DFT results

Calculations on tetragonal Nb4Na2O5Cl2 in I4/mmm, #139 with r²SCAN yield a bulk modulus of 86 GPa.
With HSE06, we obtain for tetragonal strontium lanthanum telluride SrLa2Te4 in I-42d, #122 a theoretical least direct gap of 1.90 eV.
Calculations on the (331) face of cubic LiAuAl2 intermetallic in Fm-3m, #225 with r²SCAN (remark: perhaps lowered by a distortion) yield a surface energy of 0.57 J/m².
Calculations on the (10-1) face of monoclinic gadolinium pyrosilicate in P2_1/c, #14 with r²SCAN yield an ionization potential of 7.22 eV.
With derived from the study of a defect (r²SCAN, against HSE06's band edges), and from the study of self-trapping (r²SCAN, with the carrier's self-interaction removed), we obtain for a hydrogen interstitial in trigonal TaAl3Ba3Si2O14 in P321, #150 a cost of replacing a hole by a proton of -1.10 eV.
With r²SCAN, we obtain for orthorhombic copper titanium oxide Cu2TiO3 in Pccm, #49 a net moment of 0.00 μB per atom.
With r²SCAN, we obtain for trigonal niobium tungsten carbide NbWC in P3m1, #156 a density of 12.09 g/cm³, a cohesive energy of 7.66 eV/atom and a states at Fermi level of 0.354 per eV per atom.
Calculations on tetragonal yttrium chromium carbide YCr4C4 in I4/m, #87 with a learned potential, on a structure that the potential relaxed and DFT didn't yield a volume by a learned potential, on a structure that it relaxed and DFT didn't of 10.69 Å³ per atom, a formation energy by a learned potential, on a structure that it relaxed and DFT didn't of -0.187 eV per atom and an energy above rivals by a learned potential, on a structure that it relaxed and DFT didn't of 7 meV per atom.
Calculations on trigonal tungsten carbide W33C46 in P321, #150 with r²SCAN yield a density of 14.31 g/cm³, an energy above competing phases of 187 meV/atom, a cohesive energy of 7.72 eV/atom and a states at Fermi level of 0.16 per eV per atom.
Calculations on orthorhombic sodium palladium selenide Na2PdSe2 in Cmc2_1, #36 with DD-RSH-CAM with spin-orbit coupling yield a theoretical excess of the least direct gap over the band gap by DD-RSH-CAM of 0.56 eV.
With r²SCAN, we obtain for the (10-14) face of rhombohedral YScB2O6 in R-3, #148 (remark: about 0.9 eV more on a face of like energy) a semilocal ionisation energy of 7.15 eV and a semilocal electron affinity of 1.99 eV.
Calculations on the sulfur vacancy in monoclinic ordered Na0.5Li1.5S in P2_1/m, #11 with the study of a defect in DD-RSH-CAM (with r²SCAN's lattice and size correction) yield an anion vacancy's donor level below the conduction-band bottom, by DD-RSH-CAM of 2.19 eV, a defect's acceptor level by DD-RSH-CAM, above the valence-band top of 5.12 eV and a defect's deepest level by DD-RSH-CAM, from the nearer band edge of 2.79 eV.
With r²SCAN, we obtain for trigonal CsHf12B16Bi7 in P3m1, #156 (remark: the magnetic order is undecided) a net moment of 0.03 μB per atom.
Calculations on Ca2LaN2 in R-3m with r²SCAN+rVV10 yield a mean surface energy of the equilibrium shape of 0.68 J/m², a flatness of the equilibrium shape of 1.46, an elongation of the equilibrium shape of 1 and a formation energy of a 5 nm particle of -1.042 eV per atom.
With r²SCAN, we obtain for tetragonal Pt6ZnAl intermetallic in P4/mmm, #123 a bulk modulus of 242 GPa.
With r²SCAN+rVV10, we obtain for monoclinic Cu10Ag12Li12Te3I32 in P2, #3 a density of 4.76 g/cm³, an energy above competing phases of 78 meV/atom, a cohesive energy of 2.76 eV/atom and a states at Fermi level of 0.17 per eV per atom.
Calculations on hexagonal zinc hafnium nitride ZnHf3N2 in P6_3/mmc, #194 with r²SCAN yield a volume of 14.1 Å³ per atom.
With r²SCAN, we obtain for hexagonal CsSb4O6I in P6/mmm, #191 a volume of 24.2 Å³ per atom.
Calculations on tetragonal chromium carbide Cr5C4 in I4/m, #87 with r²SCAN yield a bulk modulus of 194 GPa.
With r²SCAN+rVV10, we obtain for orthorhombic CaBaGeO4 in Pnma, #62 a density of 4.40 g/cm³, an energy above competing phases of 30 meV/atom and a cohesive energy of 5.61 eV/atom.
Calculations on the (001) face of tetragonal Pt6Si2P in I4/mmm, #139 with the study of adsorption in HSE06+D4 (starting from r²SCAN's structures) yield an adsorption energy of H by HSE06+D4 of -0.50 eV, an adsorption energy of S by HSE06+D4 of -0.27 eV and an adsorption energy of H less that of S by HSE06+D4 of -0.22 eV.
Calculations on the (10-14) face of rhombohedral neodymium aluminum carbide NdAl3C3 in R3m, #160 with r²SCAN+rVV10 (remark: may be polar) yield a surface energy of 1.66 J/m².
Calculations on Sc2N in R-3m with r²SCAN yield a bulk modulus of 106 GPa.
Calculations on Ac5Mg2AlSi2N10 in P21/m with r²SCAN+rVV10 yield a bulk modulus of 141 GPa.
Calculations on tetragonal yttrium indium oxide Y6In3O2 in I4/mmm, #139 with r²SCAN yield a theoretical band gap of 0.00 eV.
With r²SCAN, we obtain for TiFeSb in P4/nmm a largest atomic moment of 2.42 μB, a magnetisation of 0.26 T and a size of the spin polarisation at Fermi level of 49 %.
With r²SCAN, we obtain for tetragonal Ca3Pt2 intermetallic in P4/mbm, #127 a shear modulus of 29 GPa and a Young's modulus of 75 GPa.
With r²SCAN+rVV10, we obtain for orthorhombic lithium magnesium indium oxide LiMg2InO4 in Cmmm, #65 an energy of formation of -2.47 eV per atom.
With rev-vdW-DF2, we obtain for YCI in C2/m a net moment of 0.00 μB per atom.
With HSE06, we obtain for orthorhombic Zr2ScO4N in Cmcm, #63 a theoretical least direct gap of 4.73 eV.
With r²SCAN, we obtain for monoclinic calcium lanthanum nickel germanide Ca6La6NiGe11 in P2_1/m, #11 a density of 5.21 g/cm³, an energy above competing phases of 113 meV/atom, a cohesive energy of 4.25 eV/atom and a states at Fermi level of 0.55 per eV per atom.
Calculations on hexagonal ReOs3 intermetallic in P6_3/mmc, #194 with r²SCAN yield a density of 22.21 g/cm³, an energy above competing phases of -26 meV/atom, a cohesive energy of 7.97 eV/atom and a states at Fermi level of 0.54 per eV per atom.